DFT results

When Mg2ZnO3 (space group Cc) is calculated with DFT (r2SCAN), the conduction-band effective mass is 0.34 m0.